First-principles data

When AlSb/Ga2AsSb (cation first, ε = +0% in Ga2AsSb) is calculated with VASP (LAK) (remark: positive if it keeps its carrier in the second material), the valence band offset is -0.0316 eV and the conduction band offset (CBO) is 0.579 eV.
We ran our DFT code (r²SCAN) on phosphorus-doped CdTe with a dopant concentration of 10^16.65 cm⁻³, grown at 800 °C and anion share 0.2 and found that its log₁₀(p/cm⁻³) is 17.00, its acceptor ionization energy is 0.0498 eV, its log₁₀(compensating charge density/cm⁻³) is 14.48 and its chemical-potential supersaturation is -1.05 eV.